Q: What does r2SCAN give for Y diffusion via vacancies in pentatitanium trisilicide (Ti5Si3) (P6_3/mcm, no. 193) (on Ti's site, paired with a vacancy of Ti)?
A: The local magnetic moment on Y in the most stable configuration is 0 μ_B, the relaxation volume Ω_rel of the lowest-energy state is 6.0 Å^3, the shortest Y-Si distance in the lowest-energy state is 2.69 Å and the shortest Y-Ti distance in the lowest-energy state is 3.13 Å.